DFT results

Task: estimate the r2SCAN result for an Ir2Ni(110) slab (Immm) (thickness t = 13.0 Å).
Answer: nearest-neighbor distance averaged over all atoms 2.592 Å, film thickness t from the outermost nuclear positions 10.87 Å and shortest interatomic distance 2.568 Å

Task: estimate the vdW-DF3-opt1 result for neutral antisite Li on the Ag sublattice (site 1 of 2) in Ag3I4Li (I-42m) (32-atom simulation cell).
Answer: calculated largest gap near EF 1.885 eV and calculated HOMO-LUMO gap 1.885 eV

Task: estimate the HSE06 result for substitutional C on the B site in orthorhombic ruthenium diboride (1-in-16 replacement).
Answer: DOS within ~0.4 eV of EF 0.178 states/eV per atom

Task: estimate the HSE12s result for ordered InP0.375Sb0.625 (P4mm).
Answer: DOS within ~0.4 eV of EF 0.337 states/eV per atom

Task: estimate the r²SCAN+SOC result for substitutional Nb on the Ta site in NTaW (P4/nmm) (1-in-8 replacement).
Answer: substitution energy E_sub -0.10 eV

Task: estimate the r2SCAN result for substitutional Co on the Ru site (next to 5 As and 1 P) in ordered RuAs1.5P0.5 (Pm) (1-in-8 replacement).
Answer: a-axis lattice constant 5.328 Å, b 2.977 Å, cell length c 6.105 Å, ⟨d⟩ from the doped site to its 6 NNs 2.394 Å and lattice volume change on a per-atom basis -0.868 %

Q: What does PET-OMAD-S (machine-learned potential) give for a Ga2RhSc3(110) slab (P4/mmm) (thickness t = 7.0 Å)?
A: The surface energy per unit area is 1.37 J m⁻².

Task: estimate the AM05 result for substitutional F on the O site (1-fold site) in ordered Sr0.5Ca0.5SO4 (P-3m1) (1-in-24 replacement).
Answer: total spin moment per cell 1 μB and maximum local spin moment 0.274 μB

Q: What does PBEsol+D3(BJ) give for a sheet of CaHI (P4/nmm) (2 layers)?
A: The EA is 2.87 eV.

Task: estimate the vdW-DF-C09 result for CuPtTe4 (P2/m).
Answer: DOS within ~0.4 eV of EF 0.507 states/eV per atom

Q: What does PET-MAD-S 1.6+D3(BJ) (machine-learned potential) give for HfSSe (C2/m)?
A: The average volume per atom is 23.9 Å3/atom.

Q: What does r2SCAN give for an AuLuSi(11-20) slab (P-6m2) (thickness t = 6.4 Å) (remark: doubtful)?
A: The DOS within ~0.2 eV of EF is 0.326 states/eV per atom.

Q: What does PBEsol+DMFT give for substitutional Al on the Mn site (9-fold site) in Ca2Mn2O2SSe (P1) (1-in-8 replacement)?
A: The largest screened d-shell local moment in the paramagnetic phase is 4.793 μB and the highest instantaneous on-site magnetic moment of the d electrons is 4.815 μB.

Task: estimate the r²SCAN+D3(BJ) result for substitutional S on the Se site (site 7 of 8) in ordered Hf0.5Zr0.5SnSe4 (P3m1) (1-in-32 replacement).
Answer: substitution energy E_sub -0.46 eV

Q: What does r2SCAN give for neutral antisite Rh on the Ga sublattice in Ga2RhRu (P4/mmm) (32-atom simulation cell)?
A: The mean radial displacement of the defect's first coordination shell (positive outward) is 0.027 Å and the maximum host-atom displacement is 0.044 Å.

Q: What does PBEsol+DMFT give for the (11-20) surface plane of tistarite (titanium(III) oxide) (thickness t = 7.6 Å)?
A: The largest screened d-shell local moment in the paramagnetic phase is 0.206 μB, the highest instantaneous on-site magnetic moment of the d electrons is 1.376 μB and the effective mass enhancement is 1.386.

Task: estimate the LDA result for KSnBr3 (Cmcm) (remark: doubtful: it includes the strain energy of another functional's geometry).
Answer: formation enthalpy -1.47 eV/atom

Task: estimate the r2SCAN result for the (100) surface of YbNi2P2 (I4/mmm) (9.6 Å film).
Answer: surface energy per unit area 1.57 J m⁻²

Task: estimate the r2SCAN result for substitutional Hf on the Sr site in BaOSr2 (Fd-3m) (1-in-16 replacement).
Answer: a-axis lattice constant 11.06 Å, ⟨d⟩ from the doped site to its 2 NNs 1.999 Å and lattice volume change on a per-atom basis -2.086 %

Task: estimate the PBEsol result for ordered BAl0.5In2.5Sb2As2 (Imm2).
Answer: DOS within ~0.4 eV of EF 0.135 states/eV per atom and enthalpy of mixing ΔH_mix from the Cmm2 end members BAl3Sb2As2 and BIn3Sb2As2 7.200 meV per atom

Task: estimate the HSE06 result for Se substituting for Te in a sheet of ZrTe (1 in 18) (remark: doubtful).
Answer: calculated largest gap near EF 0.281 eV and calculated HOMO-LUMO gap 0.281 eV

Task: estimate the LDA result for substitutional Pb on the In site (site 2 of 2) in BGa4In2P7 (Cm) (1-in-4 replacement) (remark: doubtful: it includes the strain energy of another functional's geometry).
Answer: substitution energy E_sub 1.74 eV

Q: What does HSE06+D3(BJ) give for Nb2Mo2S5Se3 (P1) (remark: doubtful: the cell's symmetry or starting geometry may have kept it from a lower structure)?
A: The DOS within ~0.4 eV of EF is 0.374 states/eV per atom.

Task: estimate the PBEsol result for Gd substituting for La in rhombohedral LaGaO3 (R-3c) (1 in 8).
Answer: total spin moment per cell 7 μB and maximum local spin moment 6.876 μB